DFT results

Q: What does PBEsol give for the point defect $\mathrm{Hf_{Nb}}$ in strontium aluminum niobate (space group Fm$\bar{3}$m) (1/4 substitution)?
A: The cell length a is 7.796 Å, the average bond length at the dopant site (6 nearest neighbors) is 2.045 Å and the relative change in volume per atom is 1.200 %.

Task: estimate the PBEsol result for IrPt5Pd4Si5 (space group C2) (far pair).
Answer: D(E) averaged from about 0.4 eV below to about 0.4 eV above E$_F$ 0.323 states/eV per atom

Task: estimate the PBE0 result for the neutral point defect $\mathrm{Ar_{i}}$ in gamma-lithium tetrathiophosphate (32-atom supercell).
Answer: calculated largest E$_g$ near the Fermi energy 4.505 eV and calculated highest occupied to lowest unoccupied eigenvalue gap 4.505 eV

Task: estimate the MACE-MPA-0 (machine-learned potential) result for the point defect $\mathrm{Hg_{In}}$ (next to 4 As) in As$_5$In$_6$Sb (space group C2) (1/24 substitution).
Answer: ΔE$_{sub}$ 0.68 eV

Q: What does PBEsol give for the Al$_3$CoSn$_2$Y$_3$(10$\bar{1}$0) surface (space group P$\bar{6}$2m) (12.4 Å thin film)?
A: The calculated E$_g$ is 0.00 eV.

Q: What does PET-OMat-S (machine-learned potential) give for Fe4PdNi7 (space group Cmmm)?
A: The bulk elastic modulus is 164 GPa.

Task: estimate the r2SCAN result for Au9Ag2Sn (space group P4/mmm).
Answer: cell length a 4.152 Å and lattice parameter c 12.51 Å

Task: estimate the rev-vdW-DF2 result for the Mg$_2$Pd$_4$Sc$_3$(0001) surface (space group P$\bar{3}$m1) (8.7 Å thin film) (remark: doubtful: it includes the strain energy of another functional's geometry).
Answer: E$_{surf}$ 1.13 J/m²